At the hybrid DFT (HSE06) level, the (100) surface of Cd5HgTe6 (C2) (20.7 Å film) shows a calculated band gap of 1.56 eV.